Calculated properties

At the GGA-PBEsol level, Th at the coincidence interface of Ir(111) with bcc Ta(110) (areal solute density 1/0.77 nm⁻², commensurate 6:5 surface cells, θ = 19.5°, ε(Ta) = 0.8%, -1.3%) (remark: not checked against measurements; an idealized interface, with no sites tried inside the Ta) shows a min E<sub>seg</sub> vs. substitutional solute in bulk Ir (E<sub>seg</sub> < 0: segregation favored) of -0.73 eV.
According to transition-state theory on r2SCAN+rVV10, the reaction Si2H6(g) + H* → SiH3* + SiH4(g) (exchange with a surface group; the molecule's Si atom gives one of its own H atoms to the leaving group, and takes the surface's) at a surface Si atom on strained Si(001)-2x1:H (+1.5% in-plane, negative for compression) (2.44 nm² simulation cell) (remark: not checked against measurements) has a log k (base 10, s⁻¹) referenced to the adsorbed state, T = 800 °C of 3.9.
According to B2GP-PLYP-D3(BJ)//ωB97X-D3(BJ), the electron-induced loss of a singly charged hydrogen cation from gas-phase CH<sub>4</sub> leaving neutral CH<sub>3</sub> and 2 free electrons (remark: this method's mean absolute error is over its lab check's limit) has an E<sub>th</sub> (thermochemical, 0 K) of 17.94 eV.
According to HSE06 on r2SCAN geometries, a Ga atom (bonded to 4 O; 3.90 Å from the defect) at an O vacancy (charge +2; the missing O was bonded to 2 Ga and 2 Zn; nearest metals Zn at 2.1 Å, Ga at 2.3 Å, Ga at 2.4 Å, Zn at 2.4 Å and Ga at 2.9 Å) in amorphous InGaZnO4 of low density (5.53 g/cm³) (remark: such values missed their lab check; a learned potential made the glass) has a ⁷¹Ga quadrupolar coupling constant C_Q of -8.1 MHz.
At the PBEsol + Kubo-Greenwood level, randomly located rhodium vacancy defects (V_Rh) in cubic RhSi (P2<sub>1</sub>3) (6.2 defects per 100 lattice sites, i.e. 12% of the Rh sublattice, static lattice, directionally averaged) (remark: not checked against measurements; the true value may be far higher, owing to localization; may be somewhat high, as the method gives the perfect crystal a resistivity too; the host has few or slow carriers, so it may be off severalfold) shows a ρ<sub>res</sub> of 339 μΩ cm and a residual resistivity per unit defect concentration of 54 μΩ cm per % of sites.
At the rev-vdW-DF2 on r2SCAN+rVV10 geometries level, the reaction Si-N + NH3 → Si-NH2 + H-N of one molecule with one Si-N bond in amorphous SiOCN with 11 at.% H (Si<sub>40</sub>O<sub>40</sub>N<sub>18</sub>C<sub>10</sub>H<sub>14</sub> model) (attack on Si with 1 O, 2 N and 1 C ligands, at one bond of length 1.8 Å selected for a low TS, leaving N bridging 3 Si at 111° and 131° relative to the bond) (remark: barely checked against measurements; the glass is a bond-switching model; other bonds change too; probably about 0.2 eV too low, to judge by coupled cluster on molecules; includes the molecule's move from another atom, where it may react more easily) shows a barrier height from the molecule's lowest-energy configuration adjacent to the bond of 0.76 eV.
According to r²SCAN, the hop of a single Pd impurity into an adjacent Ag vacancy in cubic Ag (Fm-3m) (jump distance 2.9 Å, fractional displacement (0, 0.5, 0.5)) (remark: not checked against measurements) has a migration barrier of 0.88 eV.
At the GGA-PBEsol level, a rutile TiO<sub>2</sub> supercell (8 formula units) containing 1 oxygen vacancy and 2 Al substituting for Ti (epitaxial (101) film at a biaxial strain of +2%, most stable of the arrangements tested, P1 structure, in the ideal rutile frame) (remark: not checked against measurements) shows a unit-cell edge length a of 4.604 Å, a lattice parameter b of 4.640 Å, a lattice constant c of 2.933 Å, a V/Z of 31.30 Å3 and a maximum deviation of the cell angles from 90° of 2.1 deg.
According to rev-vdW-DF2, the reaction TiCpCl3* + AlI3* → TiCpCl2* + AlClI3* on Al-terminated Al3Ti(110) (remark: this method puts whole depositions too far uphill; a bond is so stretched that an adsorbate may be little more than its pieces) has an energy change of the surface reaction, each species adsorbed on its own of -0.27 eV.
At the GGA-PBEsol level, tetragonal Rh<sub>5</sub>Sc<sub>3</sub>B<sub>2</sub> (P4/mbm) (DFT-r2SCAN optimised crystal structure) shows an average Fermi velocity of 4.72 ×10⁵ m/s.
At the ωB97M-V//ωB97X-D3(BJ) level, the reactant complex of the gas-phase ligand exchange Rh(acac)(cod) + Al(CH3)3 → Rh(CH3)(cod) + Al(acac)(CH3)2 (singlet; acac: acetylacetonate, cod: 1,5-cyclooctadiene) (remark: not checked against measurements) shows an enthalpy relative to the separated reactants at 298 K of -75.0 kJ mol⁻¹.
According to ωB97M-V//ωB97X-D3(BJ), the neutral loss of O from rearranged gaseous WOCl<sub>4</sub>(C<sub>2</sub>H<sub>4</sub>)⁺ yielding the fragment ion WCl<sub>4</sub>(C<sub>2</sub>H<sub>4</sub>)⁺ (remark: not checked against measurements) has an energy of dissociation at 0 K of 4.22 eV.
At the ωB97M-V/C-PCM//B3LYP-D4 level, the wet-etch step in which aqueous OH⁻ breaks the Si-N bond of the SiCN cluster model Si(NH<sub>2</sub>)<sub>3</sub>-NHSi(CH<sub>3</sub>)<sub>3</sub> (associative pathway, 3 additional explicit waters, etchant concentration 1 mol/L) (remark: this method missed its lab check; ωB97M-V's Si-N barriers are far below those from measured etch rates) shows a free energy of activation ΔG<sub>act</sub> (25 °C, max. rise from reactants or any prior minimum) of 81.7 kJ mol⁻¹ and a per-bond log10 TST rate (rate in s⁻¹) for 1 M etchant at T = 25 °C of -1.5.
At the PBEsol ΔSCF on r2SCAN+rVV10 geometries level, a surface O atom (bonded to Cl of the adsorbate; accepting an H bond from O; 0.3 Å below the adsorbate-free surface's top heavy atom) beside reacted ClF3 (split into ClFO (with O from the slab, with no bond to the surface) and 2 × F (on Al)) on non-crystalline Al<sub>2</sub>O<sub>3</sub> carrying 7.2 OH per nm² of surface (adsorbed at a surface density of 0.90 × 10¹⁴ per cm²) (remark: its lab check passed, but had no case like this; one small patch, and a learned potential made the glass; the surface is metastable, as it has a lower form; other products may be lower; less sure, as electrons probably drifted into a level that the hole pulls down) shows an O 1s core-level binding energy (CLBE, from the surface's pre-adsorption vacuum level, aligned to one measured peak) of 538.05 eV and an oxygen 1s core-electron binding energy shift (ΔCEBE) from the same level in the substrate of 2.00 eV.
At the PBE0-D3(BJ)//ωB97X-D3(BJ) level, the gas-phase dissociative ionization e⁻ + ZrCl3(acac) → ZrCl3 + acac⁺ (rearranged) + 2 e⁻ (acac: acetylacetonato) (remark: not checked against measurements) shows an E<sub>th</sub> (thermochemical, 0 K) of 13.44 eV.
At the B3LYP-D4/C-PCM level, the first transition state in the aqueous cleavage of the Ga-N bond of Ga(OH)2(H2O)-NHGa(OH)2(H2O) (a cluster model of GaN) by HF2⁻ (3 further explicit waters, etchant at 1 mol/L, a path on which the metal first binds the new group; at this point: Ga-F forms) shows a Ga(central)–N(leaving) bond length of 1.971 Å, an absolute value of the imaginary frequency of 92 cm⁻¹, an incipient Ga–F bond length of 2.479 Å and an angle between the incoming and leaving groups at the reaction center of 80 deg.